| crystal | system | theory | remark | result |
|---|---|---|---|---|
| Si dangling bond back-bonded to two Si and one O near the HfSiO4/Si(001) interface | 0.7 Å into the Si from interface 1, the upper (001) face of Si against HfSiO4, total charge 0, reaction: among the atoms of Si• + HCl, a step that breaks O-Hf and O-H and forms Si-H and Si-Cl | HISS | one path at one site in one model; the start was held apart, and is no minimum; not checked against measurements | initial-state energy relative to the isolated neutral dangling bond and gas-phase HCl 0.82 eV |
| Ge dangling bond, two Ge and one Si backbonds, near the SiO2/Si0.25Ge0.75(001) interface with relaxed Si0.25Ge0.75 | 0.5 Å into the Si0.25Ge0.75 from interface 2, total charge 0, reaction: Ge• + HCl → Ge-Cl + H | r2SCAN+rVV10 | one path at one site in one model; not checked against measurements | initial-state energy relative to the isolated neutral dangling bond and gas-phase HCl -0.36 eV; energy of the final state with respect to the neutral dangling bond plus free HCl 0.79 eV; reaction energy from isolated reactants to isolated products 0.92 eV |
| Si dangling bond back-bonded to two Si and one O near the HfO2/Si(001) interface | 0.4 Å into the Si from interface 1, the upper (001) face of Si against HfO2, total charge 0, reaction: Si• + HCl → Si-Cl + H | HISS | one path at one site in one model; the released atom ends up bonded, not free; an end point may not be fully relaxed; the path dips below its start; not checked against measurements | initial-state energy relative to the isolated neutral dangling bond and gas-phase HCl 1.16 eV |
| Si dangling bond (backed by one Ge, one O and one Si) near the interface of HfO2/SiO2 on Si0.5Ge0.5(001) strained to Si | 0.7 Å into the Si0.5Ge0.5 from interface 1, the upper (001) face of Si0.5Ge0.5 against SiO2, total charge 0, reaction: Si• + HCl → Si-Cl + H | HSE06 | one path at one site in one model; the released atom ends up bonded, not free; not checked against measurements | initial-state energy relative to the isolated neutral dangling bond and gas-phase HCl 0.83 eV |